Calculated properties

Q: What does DFT-r2SCAN give for MnNi4Al6 (Immm)?
A: The bulk modulus is 140 GPa.

Task: estimate the r²SCAN+rVV10 result for alpha-Se₂Br₂.
Answer: bulk modulus 10 GPa

Task: estimate the DFT-r2SCAN result for terbium iron chromium telluride (Tb₃FeCr₂Te₄) (P4mm).
Answer: bulk modulus 61 GPa

Task: estimate the DFT-r2SCAN result for the Nb-Ga compound Nb₃Ga₂ (P4/mbm).
Answer: bulk modulus 179 GPa

Task: estimate the DFT-r2SCAN result for the Mo-Mn-Ir compound MoMnIr₆ (P6̄m2).
Answer: bulk modulus 325 GPa

Q: What does r²SCAN+U give for K4AgCuGeF12 (I41md)?
A: The bulk modulus is 32 GPa.

Q: What does DFT-r2SCAN give for the Ta-Fe-Ru compound TaFe₃Ru₄ (P6̄m2)?
A: The bulk modulus is 224 GPa.

Q: What does DFT-r2SCAN give for the Co-Ni-Cu-Zn compound Co₄Ni₈CuZn₃ (Pm3̄m)?
A: The bulk modulus is 190 GPa.

Task: estimate the DFT-r2SCAN result for palladium gallium arsenide (Pd₂GaAs) (Pmn2₁).
Answer: bulk modulus 134 GPa

Task: estimate the DFT-r2SCAN result for neodymium iron carbide (NdFeC₂) (Cc).
Answer: bulk modulus 149 GPa

Q: What does r²SCAN+rVV10 give for Li5AsO (P21/m)?
A: The bulk modulus is 45 GPa.

Task: estimate the DFT-r2SCAN result for Ca5Ni9 (R3m).
Answer: bulk modulus 89 GPa

Q: What does DFT-r2SCAN give for CoGe2 (Cmce)?
A: The bulk modulus is 146 GPa.

Q: What does r²SCAN+D4 give for ZnSiSb₂ (R3m)?
A: The bulk modulus is 54 GPa.

Q: What does r²SCAN+rVV10 give for silver magnesium tin selenide (Ag₂MgSnSe₄) (I4̄2m)?
A: The bulk modulus is 52 GPa.

Task: estimate the DFT-r2SCAN result for the Fe-Pt compound Fe₃Pt (P4/mbm).
Answer: bulk modulus 190 GPa

Q: What does DFT-r2SCAN give for B₂O₃ (Cmc2₁)?
A: The bulk modulus is 160 GPa.
When B2O3 (amorphous) is measured, the bulk modulus is 12.1 GPa (293 K).

Task: estimate the DFT-r2SCAN result for MgCrS2 (C2/c).
Answer: bulk modulus 75 GPa

Q: What does DFT-r2SCAN give for B₃O₃N (R32)?
A: The bulk modulus is 102 GPa.

Q: What does r²SCAN+U give for CaTi2O4 (I41/a)?
A: The bulk modulus is 147 GPa.

Q: What does r²SCAN+U+rVV10 give for Cu3Si4O10(OH)2 (P-1)?
A: The bulk modulus is 54 GPa.

Task: estimate the DFT-r2SCAN result for manganese ruthenium iridium silicide (Mn₃RuIr₂Si₃) (Amm2).
Answer: bulk modulus 192 GPa

Q: What does r²SCAN+U give for actinium copper oxide (Ac₂Cu₂O₅) (Pbam)?
A: The bulk modulus is 137 GPa.

Task: estimate the DFT-r2SCAN result for Sc₂SiAs (Cmcm) (treated as non-magnetic).
Answer: bulk modulus 95 GPa